Computed values

formula & symmetry & system & functional & remark & result \\
\hline
YScCr2O8 & I-4m2 & (100) surface, 6.9 Å film & r²SCAN & - & electron affinity 5.2 eV \\
(100)-oriented CaFHO surface & Pmn2$_{1}$, no. 31 & 5.3 Å slab & r2SCAN+rVV10 & - & surface energy 1.0 J/m² \\
(010)-oriented Ga$_{2}$LaSr surface & P2$_{1}$/m, no. 11 & 4.3 Å slab & r²SCAN & - & computed band gap 0.0 eV \\
Ba4Sr2AlGaO2 & I4/mmm & - & PBEsol & - & density of states within about 0.4 eV of the Fermi level 0.675 states/eV per atom; shear modulus (Hill average) 22.04 GPa; Young's modulus (Hill average) 55.47 GPa; highest zone-centre vibration of the computed cell 337.4 cm⁻¹; Poisson's ratio (Hill average) 0.258; longitudinal speed of sound in a polycrystal 3.747 km/s \\
GaS$_{2}$ & P$\bar{1}$, no. 2 & nanosheet, 3-layer-thick film & HSE06+D3 & - & cleavage energy 0.2 J/m² \\
Sn$_{3}$Ti$_{5}$ & P6$_{3}$/mcm, no. 193 & Sb substitutional on Sn, substitution level 1/12 & HSEsol & - & density of states within about 0.4 eV of the Fermi level 0.509 states/eV per atom \\
Br$_{2}$O$_{4}$PbSn$_{2}$Te & Amm2, no. 38 & - & HSE06 & - & electron effective mass 0.49 electron masses \\
Se$_{3}$Sn$_{2}$ & Pnma, no. 62 & - & HSE03 & - & computed band gap 0.7 eV \\
Ca2Mg25Sc18Ru9 & Cmmm & middle pair & r2SCAN+D3(BJ)-ATM & doubtful & interaction energy of the pair (negative for attraction) -0.261 eV \\
CoMg$_{2}$O$_{6}$W & R3, no. 146 & neutral W vacancy, 40-atom supercell, elemental reference states & HSE06 & - & formation energy 12.3 eV \\
θ-Al2Cu & I4/mcm & Sb substituting for Al, 6.25% Sb & TM & - & density of states within about 0.4 eV of the Fermi level 0.304 states/eV per atom \\
LaPd2Au & Pmma & - & PBEsol+DMFT & doubtful: differences from other cells or methods may come from unequal k-meshes, smearings or other settings & largest instantaneous moment of a d shell 0.659 μB \\
Sn2Ge3Se2Te3 & R3m & (11-20) surface, 8.3 Å film & rMS-RPBEl & - & ionization energy 4.6 eV \\
SnSi5C2Ge4 & P3m1 & neutral C vacancy (4-fold site), 36-atom cell, from the pure elements & HSE06 & doubtful: it includes the strain energy of another functional's geometry & formation energy 0.5 eV \\
B1 PuSe & - & - & rVV10 & - & magnetic moment 2.9 μB per atom \\
HfPtS$_{6}$Sn & P312, no. 149 & nanosheet, 2-layer-thick film & HSE06 & - & ionization energy 7.1 eV \\